First-principles data

According to r2SCAN, Sc4Co2CuGa (No. 166) has an elastic constant C11 of 177 GPa, an elastic constant C12 of 58.8 GPa, an elastic constant C13 of 45.5 GPa, an elastic constant C33 of 189 GPa, an elastic constant C44 of 51.2 GPa and an elastic constant C14 of -14.9 GPa.

At the r2SCAN+rVV10 shifted to the HSE06 gap level, Li2CuPuCl8 (No. 2) shows a refractive index n (λ → ∞) of 1.93, an ion-clamped dielectric constant of 3.72, a n at 589 nm of 2.06, a long-wavelength birefringence of 0.185, a birefringence at 589 nm of 0.296 and an optical absorption edge at 1 μm⁻¹ (direct transitions only) of 2.43 eV.

At the r2SCAN level, Mg4ScNb3N8 (No. 166) shows a maximum ρλ over the transport axes of 32.4 ×10⁻¹⁶ Ω m².

At the r2SCAN level, MgPdAu6 (No. 69) shows a ΔEf of -0.25 eV per atom.

At the r2SCAN level, La2Rh2In (No. 127) shows an elastic constant C11 of 112 GPa, an elastic constant C12 of 74.0 GPa, an elastic constant C13 of 70.3 GPa, an elastic constant C33 of 119 GPa, an elastic constant C44 of 30.5 GPa and an elastic constant C66 of 29.3 GPa.

According to r2SCAN+U, Co3(AsO4)2 (No. 82) has a net magnetization of 0.08 μ_B/atom.

According to r2SCAN, Pt6InGe (No. 123) (remark: metallic, and in good metals electrons carry most of the heat) has a ratio of bulk to shear moduli (K/G) of 3.57, a longitudinal elastic wave velocity (vl) of 4.15 km s⁻¹, a shear sound velocity of 1.87 km s⁻¹, an average sound velocity of 2.11 km s⁻¹, a Debye temperature TD of 251 K and a glass limit of κ_lat of 0.70 W/m·K.

According to HSE06, K2PtH4 (No. 136) has a calculated energy gap of 4.44 eV.

At the r2SCAN level, Hf6CrAl2 (No. 189) shows a distance between the nearest hafnium and chromium atoms of 2.67 angstrom and a distance between the nearest hafnium and aluminum atoms of 2.94 angstrom.

According to r2SCAN, Sr3Pd3Sb (No. 63) has a Fermi-level DOS including spin-orbit effects of 0.61 per eV per atom.

According to r2SCAN+U+rVV10, Cs3Hg2MnCl9 (No. 166) has an energy above hull (E_hull) of 13 meV atom⁻¹, a ρ_calc of 4.42 g/cm³ and a formation energy per atom including spin-orbit coupling of -1.601 eV per atom.

According to r2SCAN, LaY2In9 (No. 123) has an interband ε2 at 0.5 eV of 61, an interband ε2 at 0.75 eV of 25, an interband ε2 at 1 eV of 37, an interband ε2 at 1.25 eV of 42, an interband ε2 at 1.5 eV of 38 and an interband ε2 at 2 eV of 25.